the vapor-phase reaction of the amidinate Rh(Me-amd)(CO)2 with SiH4 yielding RhH(Me-amd)(SiH3)(CO)2 (Me-amd: N,N'-dimethylacetamidinate) was studied in transition-state theory with Eckart tunneling on ωB97M-V//ωB97X-D3(BJ) (remark: this method missed its lab check on rates; may be far slower at low pressure), where its log10 of the rate constant in cm³ molecule⁻¹ s⁻¹ (100 °C, high-pressure limit) equals -20.2, its log10 of the rate constant in cm³ molecule⁻¹ s⁻¹ (200 °C, high-pressure limit) equals -18.8, its log10 of the rate constant in cm³ molecule⁻¹ s⁻¹ (300 °C, high-pressure limit) equals -17.9 and its log10 of the rate constant in cm³ molecule⁻¹ s⁻¹ (400 °C, high-pressure limit) equals -17.2.
an unsupported (112) thin film of I41/amd anatase TiO2 with a thickness of 6 metal-atom layers (29 Å² surface cell, 2 H2O added to each of the top and bottom faces) was studied in PBEsol on r2SCAN+rVV10 geometries (remark: not checked against measurements; sensitive to the arrangement of H), where its magnitude of the difference between its faces' vacuum levels equals 0.01 eV.
Within r2SCAN+rVV10, zinc blende AlN doped with 16.7% Lu on the cation sites (fully relaxed, single Al40Lu8N48 SQS) (remark: not checked against measurements) is found to have an energy relative to the wurtzite phase of 76.4 meV per formula unit.
The reaction O-H* + RuO4 → O-RuO3(OH)* on a-WO3 surface (4.1 OH nm⁻²) representing the native oxide of tungsten (1.46 nm² supercell) was studied in optB88-vdW//r2SCAN+rVV10 (remark: r2SCAN+rVV10 missed its lab check on barriers; a lower path may exist; one patch of a glass that a learned potential made), where its activation barrier (from the adsorbed state) equals 1.25 eV and its transition-state energy (relative to the separated reactants) equals 0.55 eV.
The reaction O-H* + HfCp2Me2 → O-Hf(C5H5)Me2* + CpH (HfCp2Me2 = bis(cyclopentadienyl)dimethylhafnium) at a full inhibitor layer of butanethiol (bound by BuSH + OH* → C4H9S* + H2O; 3.3 per nm²), less one molecule per cell, on amorphous HfO2 with 6.7 OH per nm² (1.19 nm² cell) was studied in r2SCAN+rVV10 (remark: not checked against measurements; one patch of a glass that a learned potential made), where its transition-state energy (relative to the separated reactants) equals 0.36 eV, its activation barrier (from the adsorbed state) equals 1.17 eV, its shift of the transition-state energy by the inhibitor (inhibited less uninhibited surface, each at its best site) equals 0.39 eV, its reaction energy (from the separated reactants to the adsorbed products) equals -0.70 eV and its reaction energy (from the separated reactants to the separated products) equals -0.31 eV.
dissociative electron attachment to gas-phase Hf(NCO)2 forming NCO⁻ and Hf(NCO) was studied in ωB97M-V//ωB97X-D3(BJ) (remark: not checked against measurements), where its thermochemical threshold energy at 0 K equals 1.85 eV.
Within r2SCAN with semicore states, an O atom (bonded to 1 In, 2 Ga and 1 Zn at 1.86 to 2.41 Å) in amorphous InGaZnO4 of low density (4.75 g/cm³) (defect-free, quenched sample 6) (remark: such values missed their lab check; a learned potential made the glass) is found to have a quadrupole coupling C_Q of ¹⁷O of 2.80 MHz.
An ordered monolayer of C6H6O (R-OH → RO* + H*, R = phenyl, H* on a surface anion) on unfunctionalized Cu2O(111) (coverage 3.23 molecules nm⁻², 1 per surface cell) was studied in BEEF-vdW on rev-vdW-DF2 geometries (remark: this kind of calculation missed its lab check; such changes were mostly too negative; a non-stoichiometric surface may be more stable; includes a rearrangement of the surface), where its change in work function on coating (the step in the vacuum level, with no band bending) equals -0.06 eV.
A C atom (bonded to 2 H and C, and to 2 Mo of the surface) of intact adsorbed C2H4 on bare Mo(110) (coverage 0.89 per nm²) was studied in r2SCAN ΔSCF on r2SCAN+rVV10 geometries (remark: not checked against measurements; at best metastable, as a reacted form is lower), where its core-level C 1s binding-energy shift (relative to C bonded to 2 H and C in gaseous C2H4, after adding the adsorbate-free surface's work function) equals -2.25 eV, its initial-state part of the C 1s shift (relative to C bonded to 2 H and C in gaseous C2H4, after adding the adsorbate-free surface's work function) equals 1.33 eV and its final-state (screening) part of the C 1s shift (relative to C bonded to 2 H and C in gaseous C2H4, after adding the adsorbate-free surface's work function) equals -3.58 eV.
Within PBEsol, the band of the C-O stretch of CO bonded to Mo (the lower in wavenumber of 2 such; 4 modes per cell) at the reacting site after the step Mo(CO)6 → Mo(CO)5* + CO on β-Si3N4(0001) with 6.0 NH2 and 6.0 NH per nm² (1.5 nm² cell) (remark: such values missed their lab check in r2SCAN+rVV10; the product may have lower forms) is found to have a harmonic wavenumber (intensity-weighted mean) of 1980 cm-1.
SiCl4 on hydroxylated SrO-terminated tetragonal SrTiO3(001) with 3.3 μ2-OH (Sr–OH–Sr) and 3.3 lattice OH per nm² (coverage 0.83 per nm², reacted: split into SiCl3 (on O and Sr) and Cl (on Sr), 1 Si-Cl bond opened) was studied in ωB97M-V//r2SCAN+rVV10 (remark: not checked against measurements; the real surface's reconstruction is left out; the surface is metastable, as it has a lower form; other products may be lower), where its reactive adsorption energy from the gas (negative if exothermic) equals -3.29 eV.
The platinum-tin pair (Pt_Si–Sn_Si) in c-Si (total spin moment of 0 μB in the 0 charge state and 1 μB in the -1 charge state) was studied in HISS (remark: the spin is unsure; such values missed their lab check), where its emission width at 0 K (electron capture at charge 0) equals 0.11 eV and its emission width at 0 K (hole capture at charge -1) equals 0.12 eV.